r2SCAN predicts that TiNi2Si2Bi (Pmn21) has a formation energy of -0.50 eV/atom.

r2SCAN+rVV10 predicts that LuNiGa2S5 (Pc) has a formation energy of -1.11 eV/atom.

r2SCAN+rVV10 predicts that RbPbCl3 (R3m) has a formation energy of -1.61 eV/atom.

r2SCAN gives Pd5CoGe3 (#160) a formation energy of -0.41 eV/atom.

r2SCAN+rVV10 gives MoTe (#12) a formation energy of -0.25 eV/atom.

PBEsol gives Fe3Zn3C (Pbcm) a formation energy of 0.01 eV/atom.

r2SCAN gives NiCo3La2B4 (#21) a formation energy of -0.44 eV/atom.

r2SCAN predicts that Mo7Si3 (P2/m) (no spin) has a formation energy of -0.25 eV/atom.

r2SCAN+rVV10 predicts that ZnTiSb2O6 (P-1) has a formation energy of -2.06 eV/atom.

r2SCAN predicts that ZrHfMg2O6 (#146) has a formation energy of -3.39 eV/atom.

PBEsol predicts that SrC2 (#205) has a formation energy of 0.12 eV/atom. In experiments on SrC2 (tetragonal, I4/mmm), the formation enthalpy is -84.5 kJ/mol (298 K).

r2SCAN gives Mn6Si2B (P-62m) a formation energy of -0.31 eV/atom.

r2SCAN+rVV10 gives Ga2NiSb3 (#156) a formation energy of -0.15 eV/atom.

r2SCAN+U+rVV10 predicts that Mn6MgLi7Se7Br7 (#143) has a formation energy of -1.31 eV/atom.

r2SCAN predicts that Ga3CuO6 (#162) has a formation energy of -1.49 eV/atom.

r2SCAN+rVV10 gives InMg2CuSe4 (#8) a formation energy of -0.96 eV/atom.

r2SCAN predicts that Th4Mn2Ni8Be3Si3As4N4 (I4/mmm) has a formation energy of -0.94 eV/atom.

r2SCAN+rVV10 predicts that Cu3AgPO2 (P-1) has a formation energy of -0.82 eV/atom.

r2SCAN+U gives InCoCuO4 (#2) a formation energy of -1.19 eV/atom.

r2SCAN gives Be4FeTi (#216) a formation energy of -0.30 eV/atom.

r2SCAN+U gives MnLaF6 (#84) a formation energy of -3.60 eV/atom.

r2SCAN+rVV10 gives BiCuC2O6 (#33) a formation energy of -1.26 eV/atom.

LAK gives ZnMg3Sr2P4 (#12) a formation energy of -1.05 eV/atom.

r2SCAN gives pentlandite Co9S8 a formation energy of -0.43 eV/atom. In the lab, it shows a formation enthalpy of -192 kcal/mol (298 K).

r2SCAN gives Sc9B (C2/m) a formation energy of -0.10 eV/atom.

r2SCAN+U gives Li2V2P6O18·14H2O (P1) a formation energy of -1.65 eV/atom.

r2SCAN gives AlPON2 (#15) a formation energy of -1.59 eV/atom.

r2SCAN predicts that Ta5LaN4 (#63) has a formation energy of -1.15 eV/atom.

r2SCAN+U gives CuFeRh2O5 (P63/mmc) a formation energy of -1.12 eV/atom.

r2SCAN predicts that BiPbAlGaMgLi (#6) has a formation energy of -0.23 eV/atom.

r2SCAN+rVV10 gives AlZn4LiSe6 (#143) a formation energy of -0.95 eV/atom.

r2SCAN+rVV10 predicts that Bi2Sb2TeSe5 (#6) has a formation energy of -0.33 eV/atom.